DFT results

Calculations on h-BN-like Ga₀.₇₅Sc₀.₂₅N with 25% Al substitution on the cation sublattice, layers constrained to be planar (σ = 0, single SQS configuration, Ga₂₄Sc₁₂Al₁₂N₄₈) with DFT (PBEsol) (remark: not checked against measurements) yield a relative energy with respect to the wurtzite phase of 196.9 meV per formula unit.
With DFT (r2SCAN), we obtain for an O atom (bonded to 3 In; 3.58 Å from the defect) at an O vacancy holding one H (charge -1; as H on metal; the missing O was bonded to 1 In, 1 Ga and 1 Zn; nearest metals In at 2.2 Å, In at 2.6 Å, Ga at 3.3 Å, Zn at 3.6 Å and Ga at 3.8 Å) in amorphous multicomponent oxide with In, Ga and Zn cations in a mole ratio of 2:1:1 (remark: such values missed their lab check; a learned potential made the glass; it may ionize in a larger cell; metals trap two of the electrons, and in HSE06 such forms are almost never as stable as charge +1; includes a lasting rearrangement of the glass) a ¹⁷O NMR quadrupolar coupling parameter C_Q of 5.93 MHz and a quadrupole asymmetry parameter η of 0.03.
Calculations on polar orthorhombic (Pca21) ZrO2 with Lu on 18.8% of the cation sites and compensating vacancies on 4.69% of the O sites (stress-free, one quasi-random Zr26Lu6O61 cell, single domain, axis 1 the long one and 3 along the polarization as counted from fluorite) with hybrid DFT (HSE06) (remark: not checked against measurements; the polar phase is strongly distorted; functionals disagree widely) yield an e33 of 0.38 C m⁻².
Calculations on the reaction Si(nPr)(OMe)3 → Si(nPr)(OMe)2* + OMe* (Si(nPr)(OMe)3 = trimethoxy(propyl)silane) on clean copper (111) surface (slab cell with a surface area of 1.48 nm²) with r2SCAN+rVV10 yield a transition-state Bader charge of the reacting Si atom of 2.49 e and a transition-state Bader charge of the reacting O atom of -1.18 e.
With rev-vdW-DF2, we obtain for CH₃CO adsorbed on the Mo(110) surface a shortest adsorbate-to-substrate C–Mo bond distance of 2.17 Å, a shortest adsorbate-to-substrate O–Mo bond distance of 2.08 Å, a length of the C–H bond in the adsorbed state of 1.10 Å, a d_C–C of the adsorbed species of 1.51 Å and a length of the C–O bond in the adsorbed state of 1.43 Å.
With scalar-relativistic LDA, we obtain for a neutral Ti atom interacting with a neutral Lu atom in vacuum (lowest-energy electronic solution found, head-on encounter, energy as ECM) (remark: not checked against measurements) a r_min(E = 1 eV) of 1.738 Å, a r_min(E = 3 eV) of 1.650 Å, a r_min(E = 10 eV) of 1.490 Å, a r_min(E = 30 eV) of 1.290 Å, a r_min(E = 100 eV) of 1.043 Å and a r_min(E = 300 eV) of 0.828 Å.
Calculations on an isolated slab of 6 cation layers cleaved from bulk rutile TiO₂ (P42/mnm) along the (100) plane (lateral cell dimensions optimized, as-cut areas used, no adsorbates) with r2SCAN+rVV10 (remark: this method missed its lab check) yield a cation interlayer relaxation Δd_1,2 vs. bulk (counted from the surface inward, top and bottom averaged) of -3.4 %, a cation interlayer relaxation Δd_2,3 vs. bulk (counted from the surface inward, top and bottom averaged) of 1.1 % and a cation interlayer relaxation Δd_3,4 vs. bulk (counted from the surface inward, top and bottom averaged) of -2.3 %.
With hybrid DFT (HSE06), we obtain for the (V_O + V_O) complex in cubic yttrium sesquioxide (charge -1, spin 1/2, about C2 symmetry, nucleus: O with 4 Y at 2.22 to 2.30 Å, 4.54 Å from the atom with the most spin, mean of 2 alike) an integrated p spin density inside the atomic PAW sphere of 0.005 electrons.
Calculations on polar orthorhombic (Pca21) HfO2 with Eu on 6.25% of the cation sites and compensating vacancies on 1.56% of the O sites (stress-free, one quasi-random Hf30Eu2O63 cell) with DFT (PBEsol) (remark: not checked against measurements) yield an a-axis lattice constant of 5.249 Å, a lattice parameter b of 5.037 Å and a cell length c of 5.076 Å.
With PBE0-D3(BJ)//ωB97X-D3(BJ), we obtain for the gas-phase dissociation ZrCl(OMe)2 → ZrCl(OMe) + OCH3 (remark: not checked against measurements; a ground state's spin is unsure) a bond dissociation energy (BDE) at 0 K of 5.02 eV.
With LC-ωPBE-D3(BJ)/SMD//B3LYP-D4, we obtain for the SiH₂(OH)-SiH₂F + HO₂⁻ reaction in water (Si–Si bond oxidation, silicon cluster model) (stepwise oxidative pathway, 1 M etchant, 3 added explicit waters) (remark: this method missed its lab check) a complexation free energy at 25 °C (reactant complex minus separated reactants) of -17.6 kJ mol⁻¹, a G_rel of the 1st TS (Si–O formation with 2-fold H transfer, 25 °C, separated reactants as reference) of -1.7 kJ mol⁻¹, a G_rel (intermediate, scissile bond intact, 25 °C, zero at separated reactants) of -34.2 kJ mol⁻¹, a ΔG‡ of TS2 measured from the separated reactants at 25 °C (Si–O formation with Si–Si and O–O scission and 3 H transfers) of 10.1 kJ mol⁻¹ and a ΔG of the product complex vs. separated reactants (25 °C) of -586.9 kJ mol⁻¹.
Calculations on a C dangling bond (backed by three Si) (charge -1; 0.7 Å into the 4H-SiC from the interface; nearest its centre are C at 0.0 Å, Si at 1.8 Å and Si at 1.8 Å) in a stack of nitrided SiO2 on 4H-SiC(11-20) with PBEsol on HSE06 geometries (remark: atoms' shifts narrowly missed their lab check; one small model of the interface) yield an initial-state shift in the 1s binding energy of one carbon atom caused by the defect centered 0.0 Å away of -1.86 eV, a defect-induced Si 2p BE shift without final-state effects (mean of 3 atoms 1.8 Å from the defect center) of -0.93 eV, an initial-state shift in the 1s binding energy of one oxygen atom caused by the defect centered 2.8 Å away of -0.67 eV, an initial-state shift in the 1s binding energy of one nitrogen atom caused by the defect centered 3.0 Å away of -0.64 eV, an initial-state shift in the 1s binding energy of one oxygen atom caused by the defect centered 3.0 Å away of -0.68 eV and a defect-induced initial-state C 1s binding-energy shift averaged over 3 atoms 3.0 Å from the defect center (lower-valued of 2 site types at that distance) of -0.63 eV.
Calculations on the gas-phase abstraction SiH(CH3)3 + O → SiH(CH2)(CH3)2 + OH with PBE0-D3(BJ)//ωB97X-D3(BJ) yield a reaction enthalpy ΔHr (298 K) of -11.7 kJ mol⁻¹.
Calculations on a Ga atom (bonded to 4 O; to 5 O without the defect; 3.86 Å from the defect) at interstitial H (charge -1; as H on metal; nearest metals Ga at 1.6 Å, Ga at 2.5 Å, Ga at 2.6 Å, Ga at 2.8 Å and Ga at 3.7 Å) in non-crystalline Ga₂O₃ with DFT (r2SCAN) (remark: not checked against measurements; a learned potential made the glass; usually not the lowest form at this charge; includes a lasting rearrangement of the glass; without the cell's charged background, about 0.2 eV higher per unit of positive charge; with the core hole its sign may differ) yield an initial-state contribution to the Ga 1s binding energy shift from the average over Ga atoms in the defect-free film of 0.30 eV and an initial-state ΔBE(Ga 1s) vs. the same atom without the defect of 0.10 eV.
With hybrid DFT (HSE06), we obtain for C on O's site in MgO (Fm-3m) (in its lowest form at each charge) (remark: not checked against measurements) an isotropic elastic dipole in charge state -2 with the Fermi level at the VBM (positive for lattice expansion) of 16.5 eV.
With r2SCAN on r2SCAN+rVV10 geometries, we obtain for a Si atom (in a molecule with no bond to the surface; bonded to N and 3 C) of intact adsorbed trimethyl(pyrrolidino)silane on a-SiO₂ with OH coverage of 4.1 nm⁻² (adsorbed at a surface density of 0.69 × 10¹⁴ per cm²) (remark: one small patch, and a learned potential made the glass; the surface is metastable, as it has a lower form; at best metastable, as a reacted form is lower) a ground-state Bader charge of Si of 2.86 e, a q_Bader(Si) with the core hole (hole charge included) of 2.10 e and an increase in the adsorbate's Bader electron population with the core hole (an overestimate of the charge transfer) of 0.06.